AuSbAsCl (space group P3m1), at a pressure of 2 GPa
functional: r2SCAN+rVV10
DOS within ~0.4 eV of EF: 0.393 states/eV per atom

Pt5PdGe2Si (space group Pm)
functional: MACE-MPA-0 (machine-learned potential)
remark: without LO-TO splitting
ω_max(Γ): 350 cm-1

Pd4GeSi3 (space group Pm)
functional: PET-OMat-S (machine-learned potential)
bulk modulus K: 137 GPa

HfTiN (space group Cmmm), -3% equibiaxial strain in (100), other strain components zero
functional: PET-MAD-S 1.6 (machine-learned potential)
E(ε) − E(0): 41.67 meV/atom
average of the two in-plane principal stresses (tension taken as positive): -17.32 GPa